Calculated properties

Formula, Symmetry, Case, Functional, Remark, Result
Cd₂AuZn₃, No. 166, -, DFT (LDA), -, V/N 16.1 Å³/atom
BeAg₂I₂Br₂, No. 42, -, DFT-PBEsol, -, average high-frequency dielectric constant 4.396; orientationally averaged refractive index in the long-wavelength limit 2.097
TaPt₂SSe₅, No. 156, -0.8% biaxial strain in the (0001) plane, HSE12+SOC, -, electronic density of states near the Fermi level (within about 0.2 eV) 0.184 states/eV per atom
YNiC₂, No. 38, -, PET-OMat-S (machine-learned potential), -, E_form -0.39 eV per atom
Ba₂Au, No. 164, +3% shear strain between [11-20] and [0001], PET-OMat-S (machine-learned potential), -, lowest ω_opt(Γ) (< 0 if imaginary) 55.85 1/cm
MnNi₅, No. 65, on the lattice of TaNi5, AM05, -, electronic density of states near the Fermi level (within about 0.2 eV) 1.238 states/eV per atom; electron spin polarization in an energy window around EF -45.24 %; largest single-site spin moment (m_max) 3.307 μ_B
SrBaBr2, R-3m, -, hybrid DFT (HSE06), without LO-TO splitting, highest Γ-point phonon frequency 119 1/cm
LiTaOsPb, No. 216, -, DFT-PBEsol, -, "lowest ω_opt(Γ) (< 0 if imaginary) 132.8 1/cm; average high-frequency dielectric constant 23.54; average lattice thermal conductivity at 300 K 7.422 W m⁻¹ K⁻¹; mean phonon thermal conductivity κph at 300 K, excluding phonon-isotope scattering 7.447 W m⁻¹ K⁻¹; orientationally averaged refractive index in the long-wavelength limit 4.852; ne − no 0.000"
KRbTeSe, P3m1, -, hybrid DFT (HSE06), -, V/N 41.4 Å³/atom
stannite-type Cu₂CdSnTe₄, -, +2.25% uniaxial strain along [100], PET-MAD-S 1.6 (machine-learned potential), -, lowest ω_opt(Γ) (< 0 if imaginary) 44.02 1/cm
Rb2CdF2I2, I4/mmm, -1% biaxial strain in the (001) plane, SOGGA, -, lowest ω_opt(Γ) (< 0 if imaginary) 36.94 1/cm; average high-frequency dielectric constant 3.479; orientationally averaged refractive index in the long-wavelength limit 1.865; ne − no 0.150
Ag₅Al, No. 123, at 6 GPa, AM05, -, calculated band gap 0.00 eV
hexagonal WSi₂, -, "+1% uniaxial strain along [1-100], other dimensions held", sX-LDA, -, calculated direct band gap 0.870 eV
CsRbLi₂Zn₂S₄, No. 5, -, DFT (LDA), -, V/N 21.3 Å³/atom
CdSnSeO6, P312, -, hybrid DFT (HSE06), -, V/N 12.1 Å³/atom
Sr2SiF8, C2/m, -, DFT (r2SCAN), without LO-TO splitting, highest Γ-point phonon frequency 812 1/cm